Compound  Symmetry  Case  Theory  Remark  Result
gaseous PdO2  -  name: palladium dioxide  ωB97M-V without VV10//ωB97X-D3(BJ)  a ground state's spin is unsure; spin-contaminated  total dipole moment 1.04 D
wurtzite GaN with B on 16.7% of the cation sites  -  (0001) film at -1% biaxial strain, one quasi-random Ga40B8N48 cell, single domain  r²SCAN+rVV10  not checked against measurements  piezoelectric coefficient e31 -0.50 C/m²; piezoelectric coefficient e15 -0.29 C/m²; thin-film piezoelectric stress constant e31,f (clamped) -0.49 C/m²
amorphous phase of In-Ga-Zn-O with 2:3:1 cation stoichiometry  -  O atom (neighbours Ga at 1.86 Å (which has 4 O), Ga at 1.88 Å (3 O), In at 2.27 Å (6 O); 3.26 Å from the defect) at an O vacancy (charge +1; the missing O was bonded to 2 Ga and 1 Zn; nearest metals Ga at 1.8 Å, Zn at 2.1 Å, Ga at 2.2 Å, Zn at 2.8 Å and Ga at 3.2 Å)  HSE06 on r²SCAN geometries  not checked against measurements; a learned potential made the glass; it may ionize in a larger cell; this form is never the stable one in HSE06  isotropic component of the ¹⁷O hyperfine tensor -69.0 MHz; smallest-magnitude principal value of the ¹⁷O hyperfine tensor -59.0 MHz; intermediate-magnitude principal value of the ¹⁷O hyperfine tensor -59.4 MHz; principal ¹⁷O hyperfine coupling constant of largest magnitude -88.5 MHz
Hf(NEtMe)4 adsorbed on bare β-Ga2O3(010)  -  molecularly adsorbed at 0.49 per nm²  r²SCAN+rVV10  partly dissociated, with a bond stretched by over 18%; the surface is metastable, as it has a lower form; a bond of the surface opens  shortest Hf_ads–O_surf bond distance 2.06 Å; shortest N_ads–Ga_surf bond distance 1.95 Å; largest change in Hf–N bond distance upon adsorption 0.546 Å; largest change in C–N bond distance upon adsorption 0.062 Å; largest change in C–H bond distance upon adsorption -0.019 Å
the gas-phase dissociative electron attachment e⁻ + GaCl2I → GaCl2 + I⁻  -  -  r²SCAN-D4//ωB97X-D3(BJ)  not checked against measurements  thermodynamic threshold energy at 0 K -0.13 eV
bixbyite In2O3  Ia-3, No. 206  O-site S, charge +3, spin 1/2, about C1 symmetry, nucleus: In with 5 O at 2.07 to 2.25 Å and 1 S at 2.63 Å, 2.63 Å from the atom with the most spin  HSE  this charge is never the stable one  quadrupolar coupling constant C_Q of ¹¹⁵In 235 MHz; quadrupole asymmetry parameter 0.23; net spin within the atom's Voronoi cell -0.002 electrons; PAW-sphere s spin population of the atom -0.004 electrons; p contribution to the site's PAW-sphere spin magnetisation -0.004 electrons; d-orbital spin population in the atom's PAW sphere 0.003 electrons
InGaZnO4  P2/m, No. 10  defect pair of an In vacancy and In-site W, Ga and Zn ordered in rows, charge +2, spin 1, on the In site with 6 O at a mean 2.19 Å and the In site with 6 O at a mean 2.19 Å, about C2 symmetry, nucleus: Zn with 5 O at 1.95 to 2.18 Å, 2.04 Å from the atom with the most spin, mean of 2 alike  r²SCAN on HSE06 geometries  -  ⁶⁷Zn electric quadrupole coupling e²qQ/h 12.7 MHz; net spin within the atom's Voronoi cell 0.037 electrons
diamond cubic Si  -  Mn substitutional, ground-state structure at each charge state q  r²SCAN  -  lowest principal value of the elastic dipole tensor for q = -1, E_F = E_VBM (positive = expansive) -2.6 eV; P_2 (principal elastic dipole components ordered P_1 ≤ P_2 ≤ P_3, positive = expansive), q = -1, E_F = E_VBM 4.5 eV; elastic dipole tensor, max. principal value (q = -1, E_F at VBM, > 0 for expansion) 4.5 eV
Ni(cyclo[CCHCHCHCH])Cp adsorbed on Ni-terminated δ-Ni2Si(100) (axes b < a < c)  -  -  rev-vdW-DF2  this method missed its lab check  formation energy, ΔE_form, using solid Ni, CH4 gas and H2 gas as references 9.09 eV
bare m-HfO2(-111) surface  -  surface Hf atom (bonded to 6 O, and to Cl of the adsorbate; 1.4 Å below the adsorbate-free surface's top heavy atom; one of 3 alike) beside the adsorbed product of the step HfCl4 → HfCl3* + Cl*, at a coverage of 0.76/nm²  r²SCAN ΔSCF on r²SCAN+rVV10 geometries  its lab check passed, but had no case like this; its calibration, in a metal, may not carry over; the product may have lower forms; less sure for a transition metal in a compound  Hf 4f7/2 core ionization energy (relative to the vacuum level of the surface with no adsorbate, calibrated using one experimental peak) 21.66 eV
zircon-type ZrSiO4  -  Zr vacancy, charge -3, spin 1/2, about Cs symmetry, nucleus: O with 1 Si at 1.69 Å and 1 Zr at 2.37 Å, with the most spin  HSE  this charge is never the stable one; the state is in doubt  smallest-magnitude principal value of the ¹⁷O hyperfine tensor 90.0 MHz; intermediate-magnitude principal value of the ¹⁷O hyperfine tensor 93.5 MHz; ¹⁷O principal hyperfine coupling constant (largest in magnitude) -300 MHz; core-polarization contribution to the ¹⁷O isotropic hyperfine coupling constant 110 MHz
AlN (wurtzite), Mg content 25% and Sn content 25% of cation sites  -  0 GPa, Al24Mg12Sn12N48 quasirandom supercell, single configuration  HSE  -  ε_⊥(0) relative to c at fixed strain 8.94; static dielectric constant along c at fixed strain 10.51
gas-phase reaction SiH3(OMe) → SiH2(OMe) + H  -  -  a collision-limit estimate on ωB97M-V//PBE0-D3(BJ)  not checked against measurements  upper-limit estimate of log10(k_∞ / s⁻¹) at T = 200 °C -25.9; upper-limit estimate of log10(k_∞ / s⁻¹) at T = 300 °C -18.4; upper-limit estimate of log10(k_∞ / s⁻¹) at T = 400 °C -13.1
C2H5 adsorbed on Mo(110)  -  -  rev-vdW-DF2  -  q_Bader(ads) -0.49 e; adsorbate-induced work function change, one adsorbate per 1.12 nm² -0.55 eV; upper end of the adsorbate's harmonic vibrational spectrum 3032 cm-1
2H-WS2 (P63/mmc) with 6.25% of the S atoms replaced by Cl (2.3×10²¹ cm⁻³)  -  layered bulk, neutral dopants in a periodic supercell, undoped r2SCAN+rVV10 lattice parameters, without SOC  TASK on r²SCAN+rVV10 geometries  not checked against measurements; its carriers are neither clearly free nor bound  energy of the conduction valley at 0.25 of the way from K to H relative to the band edge (undoped host) 0.022 eV
gaseous TiMeF3⁺  -  doublet, cation of: trifluoro(methyl)titanium  ωB97X-D3(BJ)  -  zero-point vibrational energy (ZPVE) 1.088 eV; lowest harmonic frequency 47 cm-1; highest harmonic vibrational frequency 3215 cm-1